According to HSE06 + SOC, electrons in Ag2SnF6 (P42/mnm) has a (PF/τ)_max (300 K) of 3.0 ×10¹⁰ W/(m K² s), a (PF/τ)_max (600 K) of 8.6 ×10¹⁰ W/(m K² s) and a (PF/τ)_max (900 K) of 16 ×10¹⁰ W/(m K² s).